First-principles data

| Formula | Space group | Case | Method | Formation enthalpy [eV/atom] |
|---|---|---|---|---|
| Li2LaSb2 | P-3m1 | no spin | r2SCAN meta-GGA | -0.89 |
| NbVSe4 | P-6m2 | - | r2SCAN meta-GGA | -0.92 |